First-principles data

According to DFT-HSE06, orthorhombic ordered PbGe0.25Sn0.75 in Cmm2 ([001] axis strained uniaxially by +3.6%) has a calculated electronic band gap of 0.0 eV.
According to DFT-PBEsol, tetragonal AsVO4 in I41/amd (remark: without LO-TO splitting) has a highest phonon wavenumber at q = 0 (without LO–TO splitting) of 863 cm^-1.
At the TM level, tetragonal K2TlTaSe4 in I-42m shows a hole effective mass (harmonic mean over directions) of 0.847 m_e.
At the DFT-r2SCAN level, rhombohedral NaGaH in R-3m shows a ΔEf of -0.2 eV per atom.